First-principles data

transition-state theory with Eckart tunneling on r2SCAN-D4//ωB97X-D3(BJ) predicts that the gas-phase reaction HN(CH3)2 + Si(NH2)(OSiH3)3 → NH3 + Si(OSiH3)3(N(CH3)2) (second reactant: a molecular model of an amino group on oxide; surface modeled: silicon oxynitride) (remark: not checked against measurements; part of the path wasn't followed, so the barrier may be higher) has a common logarithm of the high-pressure limiting rate coefficient in cm³ molecule⁻¹ s⁻¹ at 100 °C of -28.1, a common logarithm of the high-pressure limiting rate coefficient in cm³ molecule⁻¹ s⁻¹ at 200 °C of -25.8, a common logarithm of the high-pressure limiting rate coefficient in cm³ molecule⁻¹ s⁻¹ at 300 °C of -24.2 and a common logarithm of the high-pressure limiting rate coefficient in cm³ molecule⁻¹ s⁻¹ at 400 °C of -23.0.
r2SCAN predicts that a Si substitutional on Zr in monoclinic ZrO2 (total spin moment of 1 μB in the +1 charge state and 0 μB in the 0 charge state, with a metastable structure in the +1 charge state) (remark: such values missed their lab check) has an effective vibrational quantum ħΩ at charge +1 along the generalized coordinate Q between charge states +1 and 0 of 32 meV, an energy released on relaxing charge state 0 from the equilibrium geometry of charge state +1 to its own of 1.28 eV, a Huang–Rhys factor S for relaxation in charge state 0 from the geometry of charge state +1 of 29, an effective vibrational quantum ħΩ at charge 0 along the generalized coordinate Q between charge states +1 and 0 of 39 meV and a PL FWHM (0 K, electron capture, initial charge +1) of 0.63 eV.
LAK on r2SCAN geometries predicts that an O atom (bonded to 2 Ga and 1 Zn; 2.77 Å from the defect) at an O vacancy holding one H (charge +1; as H on metal; the missing O was bonded to 3 In and 1 Zn; nearest metals Zn at 2.0 Å, In at 2.0 Å, In at 2.7 Å, In at 3.1 Å and Ga at 3.3 Å) in amorphous InGaZnO4 (cooled at 3 K/ps) (remark: such values missed their lab check; a learned potential made the glass) has a ¹⁷O quadrupole coupling C_Q (eQV_zz/h) of 2.52 MHz.
RPBE ΔSCF on r2SCAN+rVV10 geometries gives an F atom (bonded to C, and to Ti of the surface) of intact adsorbed CHF3 on TiSi2(001) (Strukturbericht C54, clean surface) (at a coverage of 0.64/nm²) (remark: not checked against measurements; the thin slab distorts; the surface is metastable, as it has a lower form) a F 1s core-electron binding energy shift (ΔCEBE) relative to F bound to C in an isolated CHF3 molecule once the adsorbate-free substrate's work function is added of -2.12 eV.